Calculated properties

| formula | space group | case | method | remark | surface energy [J/m^2] |
|---|---|---|---|---|---|
| W2MoSi6(100) | C2/m, #12 | 11.8 Å thin film | PBE | - | 2.4 |
| Li2GeO3(100) | Cmc21, #36 | 9.6 Å thin film | WC | doubtful: it includes the strain energy of another functional's geometry | 0.7 |
| orthorhombic PdSi(100) | - | 13.9 Å thin film | LDA | doubtful: it includes the strain energy of another functional's geometry | 1.9 |
| LiHg3(0001) | P63/mmc, #194 | 4.7 Å thin film | SevenNet-l3i5 (machine-learned potential) | - | 0.2 |
| IrO2(100) | P42/mnm, #136 | 4.5 Å thin film | PBE | - | 1.8 |
| Ga2AlP3(100) | I-4m2, #119 | 7.7 Å thin film | RPBE | doubtful: it includes the strain energy of another functional's geometry | 0.7 |
| Al3Ag(111) | Pm-3m, #221 | 7.0 Å thin film | revPBE | doubtful: it includes the strain energy of another functional's geometry | 0.4 |
| CeSn3(111) | Pm-3m, #221 | 8.2 Å thin film | PBE | - | 0.6 |